{"formula": "MgSiO3 post-perovskite", "sg": "Cmcm", "case": "Re substituting for Mg, 16.7% Re", "xc": "DD-PBE0", "calculated highest occupied to lowest unoccupied eigenvalue gap [eV]": 3.711, "net spin magnetisation per cell [Bohr magnetons]": 1, "largest single-site spin moment (m_max) [Bohr magnetons]": 0.611}